Calculations on the second intermediate in the aqueous cleavage of the Si-Sb bond of SiH2(OH)-SbH2 (a cluster model of antimony-doped silicon) by F⁻ with NH4⁺ (3 further explicit waters, etchant at 1 mol/L, its parts already together, associative path; at this point: with the bond broken and a new group on the center) with B3LYP-D4/C-PCM yield a Si-Sb distance (bond to the leaving group) of 4.405 Å, a Si-F distance (new bond) of 1.626 Å and an angle between the new bond and the bond to the leaving group of 99 degrees. Calculations on the first transition state in the aqueous cleavage of the Si-Sb bond of SiH2(OH)-SbH2 (a cluster model of antimony-doped silicon) by HF with H3O⁺ (3 further explicit waters, etchant at 1 mol/L, its parts already together, associative path; at this point: Si-F forms and H transfer) with B3LYP-D4/C-PCM yield a Si-Sb distance (bond to the leaving group) of 2.599 Å, a magnitude of the imaginary frequency of 213 cm-1, a Si-F distance (forming bond) of 2.134 Å and an angle between the forming bond and the bond to the leaving group of 89 degrees.